First-principles data

Compound & Space group & Theory & Remark & Result \\
\hline
Mn2NiAuSb2 & P3m1 & r²SCAN & the magnetic order is undecided & net magnetic moment μ 0.0 Bohr magnetons per atom \\
triclinic Ca2Co3Fe2O10 & P1, triclinic & r²SCAN & - & net magnetic moment μ 0.0 Bohr magnetons per atom \\
rhombohedral Cu5Fe3S7 & R3, rhombohedral & r²SCAN & - & net magnetic moment μ 0.0 Bohr magnetons per atom \\
TiPtSi & P-62m & r²SCAN & - & bulk modulus B_0 203 GPa \\